Compound & System & Theory & Remark & Initial-state Bader charge of Mo (no core hole) [e] & Bader charge on Mo in the core-hole state, including the charge of the hole [e] & max–min spread in initial-state Mo 3d5/2 chemical shifts among like atoms [eV] \\
\hline
clean Mo(110) surface & surface Mo atom (bonded to 10 Mo, and to Al of the adsorbate; level with the adsorbate-free surface's top heavy atom; one of 2 alike) beside reacted AlMeCl2 (split into CH3Al (on Mo) and 2 × Cl (on Mo)), surface coverage 0.89 nm⁻² & r2SCAN on r2SCAN+rVV10 geometries & other products may be lower & -0.37 & -0.83 & 0.22 \\